Computed values

| Crystal | Space group | Method | Result |
|---|---|---|---|
| monoclinic MnVBr4 | P2/m, monoclinic | r2SCAN+U+rVV10 | electron mass within layers 4.5 m_e; electron density of states mass 8.4 m_e; effective density of conduction states at 300 K 6.2e+20 per cm³; distance to the next conduction band of its spin 0.00 eV; hole mass 7.4 m_e; hole mass within layers 7.8 m_e |
| V7Ge | Pm-3 | DFT-r2SCAN | colour CIELAB (L*) 83; colour CIELAB (a*) 0.00; colour CIELAB (b*) 6; colour CIELAB (C*) 6 |
| tetragonal ScTi2Ir9 | P4/mmm, tetragonal | DFT-r2SCAN | bulk modulus 298 GPa |
| monoclinic Mg4Ni2Ga3 | C2/m, monoclinic | DFT-r2SCAN | nearest neighbours (Ni–Ga) 2.45 Å; nearest neighbours (Mg–Ni) 2.60 Å |
| LaTiGe | I4/mmm | DFT-r2SCAN | resistivity times mean free path along worst axis 106 ×10⁻¹⁶ Ω m²; spin polarisation of current 62 % |
| monoclinic La4Sb2AsSe | P2/m, monoclinic | r2SCAN+rVV10 | permittivity at 633 nm (ε1) 8.6; permittivity at 633 nm (ε2) 7.8 |
| monoclinic AgAlSeS | Cc, monoclinic | DFT-r2SCAN | elastic constant (C44) 24.4 GPa; elastic constant (C55) 23.8 GPa; elastic constant (C66) 14.5 GPa; elastic constant (C15) -4.8 GPa; elastic constant (C25) 0.9 GPa; elastic constant (C35) -2.9 GPa |
| monoclinic Ca2Ir2GaSn3 | Cm, monoclinic | DFT-r2SCAN | electrons per atom (filled shells, Sn 5s) 1.5; band centre from the Fermi level (filled shells, Sn 5s) -7.72 eV; electrons per atom (filled shells, Sn 5p) 2.9; band centre from the Fermi level (filled shells, Sn 5p) -3.25 eV |